compound & case & method & remark & ⁶⁷Zn NMR quadrupolar coupling parameter C_Q [MHz] & asymmetry η_Q of the quadrupole coupling tensor \\
\hline
amorphous InGaZnO4 of low density (4.75 g/cm³) & Zn atom (bonded to 5 O; 2.93 Å from the defect) at interstitial H (charge -1; as H on metal; nearest metals Ga at 1.6 Å, In at 2.9 Å, Zn at 2.9 Å, In at 3.1 Å and Zn at 3.1 Å) & r2SCAN & such values missed their lab check; a learned potential made the glass; the structure isn't a minimum in HSE06; usually not the lowest form at this charge; includes a lasting rearrangement of the glass & 17.0 & 0.28 \\